Calculated properties

Calculations on Nb5Co4Ge [Imma] with DFT (r2SCAN) yield a magnetic moment of 0.29 μB per atom.